[r²SCAN] amorphous In-Ga-Zn oxide (In:Ga:Zn = 2:3:1), O atom (bonded to 2 In and 1 Ga; 3.32 Å from the defect) at an O vacancy holding one H (charge -1; as H on metal; the missing O was bonded to 2 In and 1 Ga; nearest metals In at 1.6 Å, Ga at 2.4 Å, In at 2.4 Å, Ga at 2.8 Å and Zn at 3.1 Å) (remark: such values missed their lab check; a learned potential made the glass; metals trap two of the electrons, and in HSE06 such forms are almost never as stable as charge +1): ¹⁷O quadrupolar coupling constant C_Q = 4.41 MHz, EFG tensor asymmetry = 0.42
[ωB97X-D3(BJ)] reactant complex (RC) of the protolysis RhCl₃(g) + PH₃(g) → Rh(PH₂)Cl₂(g) + HCl(g), S = 0 (remark: a ground state's spin is unsure): entropy with respect to the infinitely separated reactants (298 K, 1 bar) = -151.3 J/(mol K)
[HSE06 ΔSCF on r²SCAN+rVV10 geometries] 4H-SiC(0001) with a monolayer of OH (one on each top Si site), F atom (in CHF2; bonded to C; one of 2 alike) of reacted CF2 (turned into CHF2 (with H from the slab, on O)), adsorbate coverage of 1.02 per nm² (remark: an idealized termination; other products may be lower): EB(F 1s) (adsorbate-free surface E_vac = 0, calibrated to one experimental line) = 691.86 eV
[HSE06] interstitial H near the Ge(111)/GeO₂ interface, 2.2 Å from interface 1 in a-GeO₂, bonded to 1 O for q = +1 and to 1 O for q = -1 (remark: one site in one model; the H stays a proton, with its electrons on the stack's own atoms; this method missed its lab check): isotropic Ge-73 hyperfine coupling constant of the atom with the largest spin density, charge state 0 = -318.6 MHz
[RPBE ΔSCF on r²SCAN+rVV10 geometries] bare Co(0001), O atom (bonded to C; one of 3 alike) of intact adsorbed W(CO)6, coverage 1.19 per nm² (remark: its lab check passed, but had no case like this; at best metastable, as a reacted form is lower; a charge-transfer final state, so the main line may lie higher): O 1s core-level binding energy relative to EF (calibrated against one experimental peak) = 532.26 eV
[rev-vdW-DF2] Re monomer on monolayer MoS₂, unreacted with the surface (remark: the same calculation in r2SCAN+rVV10 missed its lab check; the intact adatom is only metastable): single-atom adsorption strength relative to the gas-phase atom (higher = more strongly bound) = 1.86 eV
[rev-vdW-DF2] bilayer of H-MoSeTe (Se-Mo-Te from the bottom) in AbA BcB stacking, site letters run upward through the stack, cations lowercase and anions uppercase (remark: not checked against measurements; sensitive to the choice of valence shells): vertical distance between the nearest atomic planes of adjacent layers = 3.254 Å
[r²SCAN on r²SCAN+rVV10 geometries] bare Ru(0001) surface, I atom (bonded to Ti, and to 3 Ru of the surface; one of 2 alike) of intact adsorbed TiI4, adsorbate coverage of 0.99 per nm² (remark: partly dissociated, with a bond stretched by over 18%; at best metastable, as a reacted form is lower): ground-state partial charge on I from Bader analysis = -0.31 e, Bader atomic charge q(I) in the core-hole final state, hole charge counted = -0.01 e, Bader electrons gained by the adsorbate upon core-hole creation (overestimates the charge transfer) = 0.78, initial-state I 3d5/2 CLS range over like atoms (max − min) = 0.13 eV
[r²SCAN] (110) twin boundary in monoclinic HfO₂ with Y substituted on a Hf site, charge -1, GB area of 1.15 nm² per solute atom (remark: not checked against measurements; no finite-size charge correction): lowest segregation energy, referenced to a substitutional site in bulk HfO₂ (negative values favour segregation) = -0.50 eV
[DD-RSH-CAM + a hydrogenic model with r²SCAN's band mass] luzonite AlAs₄Ga₃, Na at an interstitial site (Naᵢ), atomically ordered alloy (remark: a lower state may be missing; this method missed its lab check): ε(+/0) − Ev = 1.89 eV, Ec − ε(+/0) = 0.00 eV
[RPBE on r²SCAN geometries] Al₃Ni₂ (P-3m1), Mg diffusion by exchange with a vacancy, initial configuration Mg on Ni site plus V(Ni), ground-state pair has Mg shifted to the Al site (remark: not checked against measurements; the host rearranges differently round the pair and the lone vacancy): solute–vacancy binding energy (positive = attractive) = 0.49 eV
[harmonic transition-state theory on r²SCAN+rVV10//rev-vdW-DF2] the reaction SiH2Cl2* → SiHCl2* + H* on Si-terminated C54-TiSi2(111) precovered with 15.4 F per nm², 1.36 nm² cell (remark: the same calculation in rev-vdW-DF2 missed its lab check on clean surfaces' barriers; the surface itself rearranges; the layer rearranges into a lower form than its reference; the layer has a lower arrangement that the search missed; counts from the reactant's rearranged layer; may include a further rebuilding of the surface; may be too fast, as any rise to the separated fragments isn't counted): log10 of the forward rate coefficient in s⁻¹ at 200 °C = -2.6, log10 of the forward rate coefficient in s⁻¹ at 300 °C = 0.0, log10 of the forward rate coefficient in s⁻¹ at 400 °C = 1.8
[r²SCAN] platinum dialuminide (Fm-3m), C1 fluorite lattice, fully relaxed shear along [110] on the (001) plane: normal strain εn across the shear plane at γ = 1.4% = 0.0 %, normal strain εn across the shear plane at γ = 3.5% = -0.1 %, normal strain εn across the shear plane at γ = 7% = -0.4 %
[harmonic transition-state theory on RPBE//rev-vdW-DF2] reaction Al(C2H5)3* → Al(C2H5)2* + C2H5* on Al-terminated RuAl(100) precovered with 2.5 Me-amd per nm², 1.61 nm² cell, Me-amd: N,N'-dimethylacetamidinate (remark: the layer rearranges into a higher form than its reference, and a lower one may exist; may be too fast, as any rise to the separated fragments isn't counted): base-10 logarithm of the reaction probability per incident gas molecule at 300 °C, if not blocked by the layer = -33.4
[LAK on r²SCAN geometries] amorphous Ga-Zn oxide (Ga:Zn = 1:5), Zn atom (bonded to 4 O; 2.20 Å from the defect) at an O vacancy (charge +2; the missing O was bonded to 2 Ga and 1 Zn; nearest metals Ga at 1.9 Å, Zn at 2.2 Å, Zn at 3.3 Å, Zn at 3.5 Å and Zn at 3.5 Å) (remark: such values missed their lab check; a learned potential made the glass; includes a lasting rearrangement of the glass): zinc-67 quadrupolar coupling C_Q = 15.7 MHz
[r²SCAN] single interstitial Mo atom in a-Al₃O₃N, charge state +4, EF at midgap, averaged over the lowest-energy site of each cell (remark: not checked against measurements; a learned potential made the glass; the glass settled further in some cells): E_sol vs. bulk Mo = 5.22 eV, dissolution energy with respect to a free Mo atom = -0.40 eV
[HISS] zinc-blende gallium arsenide, Rh at an interstitial site (Rhᵢ), spin state with total moment 2 μB for defect charge +1 and 1 μB for defect charge 0 (remark: such values missed their lab check): classical (Franck-Condon) emission energy for radiative electron capture at charge +1 = 0.56 eV, E_opt (vertical), electron photoionization to the conduction band from charge 0 = 0.94 eV, photon energy of vertical emission on hole capture at charge 0, if radiative = 0.78 eV, vertical optical transition energy for hole ionization at q = +1 = 1.16 eV
[LAK on r²SCAN geometries] amorphous In-Zn oxide (In:Zn = 5:1), In atom (bonded to 6 O at 2.11 to 2.38 Å), defect-free, quenched sample 7 (remark: such values missed their lab check, which had only other elements; a learned potential made the glass): C_Q (e²qQ/h) of ¹¹⁵In = -216 MHz
[HSE06 on r²SCAN geometries] an extra Rh atom in amorphous HfAl2O5, charge +3, Fermi level at mid-gap, mean over cells' lowest sites (remark: not checked against measurements; a learned potential made the glass; the glass settled further in some cells): dissolution energy with respect to a free Rh atom = -1.12 eV
[r²SCAN with half a core hole] amorphous In-Ga-Zn-O (In:Ga:Zn = 1:2:1), O atom (of a hydroxyl; neighbours Ga at 1.89 Å (which has 4 O), Ga at 1.97 Å (5 O); H at 0.984 Å; 0.98 Å from the defect) at interstitial H (charge +1; as a hydroxyl; nearest metals Ga at 2.3 Å, Ga at 2.4 Å, In at 2.8 Å, Ga at 2.9 Å and In at 3.0 Å), 1 eV line broadening, absolute energy scale set by the measured peak of ZnO (remark: such values missed their lab check; a learned potential made the glass; includes a lasting rearrangement of the glass): E_onset (O K-edge, σ = 0.25 Mb) = 534.52 eV, center of mass of the O K-edge XAS spectrum between 528 and 548 eV = 540.19 eV, photon energy of the 1st of 2 absorption maxima at the oxygen K edge = 538.9 eV, O K-edge absorption peak energy (2nd of 2 peaks) = 542.1 eV
[rev-vdW-DF2] AlClI₂(ads) → AlI₂(ads) + Cl(ads) over Cl-precovered (6.6 per nm²) Al/Co-terminated CoAl(110), in-plane cell area 0.91 nm² (remark: this method missed its lab check on clean surfaces' barriers; the program warned about an electronic state; the layer rearranges into a higher form than its reference, and a lower one may exist; no saddle was found on the path): gas-referenced peak energy of the proposed pathway relative to that on the bare surface = 2.11 eV
[DD-r²SCAN] anatase titanium dioxide (I4₁/amd), Co dopant on a Ti site (Co_Ti), spin state with total moment 2 μB for defect charge +1 and 1 μB for defect charge 0 (remark: the same atoms are lower as another defect; a lower electronic state was found; the carrier changes its orbital on the way; the host also self-traps holes; such barriers missed their lab check, and real ones can be far lower): Marcus-theory energy barrier to hole capture, initial charge 0 = 0.00 eV
[r²SCAN ΔSCF] HZO (Pc), N–Ta complex (N_O–Ta_Hf), polar orthorhombic phase, Hf and Zr in alternate (001) planes, charge 0, on the O site with 2 Hf at 2.13 to 2.25 Å and 2 Zr at 2.13 to 2.26 Å, atom: Zr with 6 O at 2.05 to 2.28 Å and 1 N at 2.12 Å, 2.1 Å from the defect (remark: such values missed their lab check, which had only other elements): Zr 3d core-level shift relative to the perfect crystal = -0.40 eV, Zr 3d initial-state CLS vs. defect-free bulk = -0.28 eV, final-state relaxation contribution to the Zr 3d BE shift from the perfect-lattice value = -0.12 eV
[r²SCAN+rVV10] amorphous SiO2 with 4.1 OH per nm², band of the symmetric C-H stretch of CH3 bonded to N (2 modes per cell) at the reacting site before the step (O)2Hf(NEtMe)2* + H2O → (O)2Hf(NEtMe)(OH)* + HNEtMe (earlier: Hf(NEtMe)4 binds at O-H and loses NEtMe as HNEtMe, then the grafted group loses NEtMe as HNEtMe to another O-H), 1.5 nm² cell (remark: not checked against measurements; one small patch, and a learned potential made the glass): IR intensity per cell from the dynamic dipole normal to the surface = 130 km/mol
[r²SCAN] Mn at the coincidence interface of Ru(0001) with TiN(001), one solute atom per 1.01 nm², matched at 16:11 surface cells, rotated by 4.3°, TiN strained by 3.1% and -0.2% (remark: not checked against measurements; an idealized interface, with no sites tried inside the TiN): solute free-surface segregation energy, TiN fracture surface vs bulk Ru substitutional site (negative if favourable) = 1.82 eV
[r²SCAN molecular dynamics] Si(100)-(2×1), with one F on each dimer atom, one impact of a neutral 25 eV Kr atom, incident along the normal, aimed at a point 0.1 Å from the highest Si atom, on a line that passes 0.59 Å from F 1.5 Å above the top and 0.10 Å from Si at the top, slab at 0 K, depths below the host's highest atom, negative above it (remark: one trajectory, not a mean): depth z of the projectile 69.9 fs into the simulation = -1.01 Å, depth z of the projectile 180.5 fs into the simulation = -0.18 Å, depth z of the projectile 303.5 fs into the simulation = -1.65 Å, depth z of the projectile 411.5 fs into the simulation = -3.39 Å, depth z of the projectile 519.5 fs into the simulation = -5.16 Å
[r²SCAN] amorphous InGaO_x (In/Ga = 1/5), O atom (bonded to 3 Ga; 3.47 Å from the defect) at interstitial H (charge +1; as a hydroxyl; nearest metals Ga at 2.4 Å, Ga at 2.5 Å, Ga at 2.6 Å, Ga at 2.8 Å and Ga at 3.1 Å) (remark: such values missed their lab check; a learned potential made the glass; includes a lasting rearrangement of the glass): ¹⁷O quadrupolar coupling constant C_Q = 5.40 MHz, EFG tensor asymmetry = 0.22
[PBEsol] zinc-blende-type GaN alloyed with Be and Hf at cation fractions of 12.5% and 12.5%, respectively, σ = 0, single SQS configuration, Ga₃₆Be₆Hf₆N₄₈ (remark: not checked against measurements): lattice parameter a = 4.491 Å
[harmonic transition-state theory on optB88-vdW//rev-vdW-DF2] reaction ZrBr* + H* → Zr* + HBr* on Al-terminated D023-ZrAl3(110) (remark: the same calculation in rev-vdW-DF2 missed its lab check on barriers): log10 of the reverse rate constant in s⁻¹ at 300 °C, per site at unit coverages = 12.7
[r²SCAN+rVV10] S-covered Rh(100) at a coverage of 0.9 S atoms/nm², starting from the clean surface, surface area of 1.15 nm² per cell (remark: its electronic state is in doubt): mean Bader charge before modification of surface Rh bonded to 1 S of the added atoms = -0.04 e, mean Bader charge of surface Rh bonded to 1 added S, after modification = 0.06 e, pre-modification average Rh–Rh back-bond distance (bonds that remain unbroken) at surface Rh sites that bind 1 added S = 2.650 Å, average length of the unbroken Rh–Rh back bonds after surface modification, for surface Rh atoms with 1 added S attached = 2.681 Å
[HSE06-D3(BJ)//r²SCAN+rVV10] unpassivated Ge(111)-2×2 surface with germanium adatoms, reaction Si2Cl6(g) → SiCl3* + SiCl3* (dissociative adsorption; SiCl3 goes to the Ge rest atom and SiCl3 to the Ge adatom) at an adatom and the nearest rest atom (bare Ge and bare Ge), A = 1.66 nm² per surface cell (remark: not checked against measurements): adsorption energy before reaction (negative if bound) = -0.73 eV, energy of the product relative to the separated reactants = -2.13 eV
[r²SCAN] oxygen-vacancy–selenium complex near the interface of an amorphous SiO₂ film on amorphous InGaZnO₄, within non-crystalline InGaZnO₄, 0.8 Å from interface no. 1 (remark: one site in one model; not checked against measurements): binding energy Eb referenced to an isolated Se atom, positive for a bound state, with the defect charge unchanged at +1 = 3.17 eV, binding energy Eb referenced to an isolated Se atom, positive for a bound state, with the defect charge unchanged at 0 = 4.04 eV